Calculated properties

neutral complex [MoO₂(C₆H₇O₇)(OH)] in water, distorted octahedral, singlet, ligand bound by 1 alcohol O and 2 carboxyl O, protonated at carboxyl O ×3; ligand, in any protonation state: citrate
functional: B3LYP-D4/C-PCM with no outer waters
bond length from Mo to the ligand's alcohol O: 1.944 Å
d(Mo–O_carboxyl): 2.406 Å
d(Mo–O_oxo): 1.707 Å
bond distance between molybdenum and the hydroxyl oxygen: 1.910 Å